| compound | space group | system | functional | result | experiment |
|---|---|---|---|---|---|
| CdHgS2 | R3m | substitutional Al on the Cd site (Al(Cd)), 1 in 7 | PBEsol | lattice constant a 4.142 Å; lattice constant c 20.11 Å; mean distance from the doped site to its 4 nearest neighbours 2.294 Å; change in volume per atom -0.607 % | - |
| MoCoNiSi3 | R3m | - | PBEsol | lattice constant a 3.769 Å; lattice constant c 19.52 Å | - |
| zinc blende ZnTe | - | - | PBEsol | lattice constant a 6.054 Å; density 5.777 g/cm³; mean distance to the nearest neighbour 2.621 Å; shortest distance between two atoms 2.621 Å | a = 6.088 Å, density = 5.636 g/cm³ (zincblende) |
| Si3C | R3m | substitutional B on the C site (B(C)), 11.1% B | PBEsol | lattice constant a 3.321 Å; lattice constant c 18.02 Å; mean distance from the doped site to its 4 nearest neighbours 2.015 Å; change in volume per atom 1.555 % | - |
| W2Se3Te | P3m1 | As substituting for Se (site 3 of 3), 16.7% As | PBE+D3(BJ) | lattice constant a 3.330 Å; lattice constant c 12.92 Å; mean distance from the doped site to its 3 nearest neighbours 2.557 Å; change in volume per atom -1.067 % | - |
| Li3Bi | P63/mmc | Se substituting for Bi, 1 in 6 | PBEsol | lattice constant a 4.718 Å; lattice constant c 8.407 Å; mean distance from the doped site to its 11 nearest neighbours 2.944 Å; change in volume per atom -2.624 % | - |
| Mg2SnSiN4 | I-4 | substitutional Cu on the Mg site (Cu(Mg)) (site 1 of 2), 1 in 8 | PBEsol | lattice constant a 4.704 Å; lattice constant c 8.757 Å; mean distance from the doped site to its 4 nearest neighbours 2.080 Å; change in volume per atom -0.770 % | - |
| wurtzite AlN | P63mc | substitutional Sn on the Al site (Sn(Al)), 1 in 18 | PBEsol | lattice constant a 3.137 Å; lattice constant c 5.061 Å; mean distance from the doped site to its 4 nearest neighbours 2.153 Å; change in volume per atom 3.088 % | - |
| CsCl-type MnZn | - | substitutional Cd on the Zn site (Cd(Zn)), 1 in 16 | PBE | lattice constant a 3.036 Å; mean distance from the doped site to its 8 nearest neighbours 2.708 Å; change in volume per atom 1.789 % | - |
| MgZnSe2 | P63mc | substitutional Na on the Mg site (Na(Mg)), under +1.2% of biaxial strain in the (0001) plane (on the ordered crystal's own axes), 1 in 8 | PBE | lattice constant a 4.197 Å; lattice constant c 13.60 Å; mean distance from the doped site to its 4 nearest neighbours 2.761 Å; change in volume per atom 1.152 % | - |
| ScGaN2 | R-3m | substitutional Si on the N site (Si(N)), 7.14% Si | PBE | lattice constant a 3.234 Å; lattice constant c 15.17 Å; mean distance from the doped site to its 6 nearest neighbours 2.551 Å; change in volume per atom 7.548 % | - |
| MgZnO2 | P3m1 | - | PBE | lattice constant a 3.299 Å; lattice constant c 5.209 Å | - |